Calculated properties

formula; system; theory; result
the gas-phase protolysis VOCl3 + (CH3)3CNH2 → VO((CH3)3CNH)Cl2 + HCl; -; ωB97X-D3(BJ); "R_V–Cl (reacting bond in reactant 1) 2.12 Å; Mayer bond order in reactant 1 of the V–Cl bond involved in the reaction 1.12; Hirshfeld charge q_V in reactant 1 0.45 e; separation between the H and N atoms of the second reactant's reacting bond 1.02 Å; Mayer bond order (MBO) of the reactive H–N bond in the second reactant 0.99"
VOCl3 + N2H4 → VO(NH2NH)Cl2 + HCl protolysis transition state in the gas phase; singlet pathway; ωB97X-D3(BJ); "V···Cl separation in the bond undergoing cleavage 3.52 Å; V-Cl Mayer bond order (breaking bond) 0.07; H···N separation in the bond undergoing cleavage 1.07 Å; H-N Mayer bond order (breaking bond) 0.78; forming V–N bond length 2.01 Å; Mayer bond order of the forming V-N bond 1.30"